DFT results

amorphous phase of InGaZnO$_4$ (3 K/ps quench), Ga atom (bonded to 5 O; 2.45 Å from the defect) at interstitial H (charge -1; as a hydroxyl; nearest metals In at 2.3 Å, Ga at 2.5 Å, In at 2.5 Å, Ga at 2.8 Å and Zn at 3.0 Å)
functional: LAK on r2SCAN geometries
remark: such values missed their lab check; a learned potential made the glass; metals trap two of the electrons, and in HSE06 such forms are almost never as stable as charge +1
NQCC C_Q for Ga-71: 21.0 MHz